Simulation summary

a-SiO2 surface at a coverage of 4.1 OH/nm², band of the antisymmetric C-H stretch of CH3 bonded to O (4 modes per cell) at the reacting site after the step O-H* + Si(nPr)(OMe)3 → O-Si(nPr)(OMe)2* + MeOH, 1.5 nm² cell; r2SCAN+rVV10 (remark: not checked against measurements; one small patch, and a learned potential made the glass; the product may have lower forms); infrared intensity (per cell, field normal to the surface) 14 km/mol
β-Si3N4(0001) with 6.0 NH2/nm² and 6.0 NH/nm², band of the C-H stretch of CH bonded to two C and Hf (5 modes per cell) at the reacting site after the step N-H* + HfCp(NMe2)3 → N-Hf(C5H5)(NMe2)2* + HNMe2, 1.5 nm² cell; rev-vdW-DF2 (remark: not checked against measurements; the product may have lower forms); infrared intensity (per cell, field normal to the surface) 2.8 km/mol
Si(100)-(2×1), with one OH and one H on each dimer, and every OH on the same side of the row, band of the antisymmetric C-H stretch of CH3 bonded to C (6 modes per cell) at the reacting site after the step O-H* + Hf(NEtMe)4 → O-Hf(NEtMe)3* + HNEtMe, 1.2 nm² cell; GGA-PBEsol (remark: not checked against measurements; the product may have lower forms; rough, from few k-points); infrared intensity (per cell, summed over both in-plane directions) 100 km/mol